| Compound | System | Functional | Remark | Result |
|---|---|---|---|---|
| clean NiSi(010) slab (Miller indices referred to the Pnma cell with b shortest) | surface Ni atom (bonded to H and 4 Si, and to Ge of the adsorbate; 0.3 Å above the adsorbate-free surface's top heavy atom) beside intact adsorbed GeH4, adsorption density 0.89 nm⁻² | r²SCAN ΔSCF on r²SCAN+rVV10 geometries | its lab check passed, but had no case like this; the thin slab distorts; the surface is metastable, as it has a lower form; partly dissociated, with a bond stretched by over 18%; its calibration, in a metal, may not carry over; at best metastable, as a reacted form is lower | BE(Ni 2p3/2) relative to the Fermi edge with single-line experimental calibration 853.52 eV |
| clean (110) surface of NiAl | surface Ni atom (bonded to 6 Al and 4 Ni, and to O of the adsorbate; 0.1 Å below the adsorbate-free surface's top heavy atom) beside adsorbed atomic O, adsorption density 1.08 nm⁻² | PBEsol ΔSCF on r²SCAN+rVV10 geometries | its lab check passed, but had no case like this | BE(Ni 2p3/2) relative to the Fermi edge with single-line experimental calibration 852.44 eV; XPS chemical shift of Ni 2p3/2 from the substrate component -0.43 eV |